Calculated properties

We ran SevenNet-l3i5 (machine-learned potential) on CoCuSn₈ (space group C222, #21) and found that its bulk modulus B is 53 GPa.

We ran SevenNet-l3i5 (machine-learned potential) on MgYPdAu (space group F4̄3m, #216) and found that its bulk modulus B is 83 GPa.

When PbGeSi₂O₈ (space group Immm, #71) is calculated with r2SCAN meta-GGA, the bulk modulus B is 243 GPa.

We ran GGA-PBEsol on Rb2Pt (space group Fm-3m) and found that its bulk modulus B is 15 GPa.